DFT results

| formula | functional | remark | result |
|---|---|---|---|
| Al(001) on Ta-terminated TaN(101̄2) (tungsten carbide type) | r²SCAN+rVV10 | - | interfacial separation 1.78 angstrom |
| Cu(001) on lithiophosphate-structured Li₃PO₄(110) | r²SCAN+rVV10 | - | interfacial separation 2.23 angstrom |
| TiN(100) contact to monolayer PtS₂ | r²SCAN+rVV10 with HSE06 band edges | this method failed a lab check: a barrier's change between two contacts, against spectra | n-type Schottky barrier height 0.649 eV; p-type Schottky barrier height 2.002 eV |
| NiSi₂(111)/SrGd₂O₄(101) Schottky contact | r²SCAN+rVV10 with HSE06 band edges | this method failed a lab check: a barrier's change between two metals on one substrate; 4f levels left out | n-type Schottky barrier height 1.13 eV; p-type Schottky barrier height 3.95 eV |
| crystalline Ta3NbN4 on amorphous Al2O3 with 7 O/nm² between them | DFT-r2SCAN | a learned potential made the glass; this method failed its lab check | gate electrode EWF 5.892 eV |
| Sr on Si(111) | r²SCAN with HSE06 band edges | - | n-type Schottky barrier height 0.52 eV; p-type Schottky barrier height 0.60 eV |
| SrSiO₃(101̄) on cubic GeTe(111) | r²SCAN+rVV10 | - | work of separation 0.46 J m⁻²; minimum atom–atom distance between film and substrate 1.97 angstrom; dipole potential step across the interface -0.70 eV |
| Zn₃Sr on an a-HfO₂ substrate | DFT-r2SCAN | a learned potential made the glass; this method failed a lab check: effective work function on HfO₂ | gate electrode EWF 3.245 eV |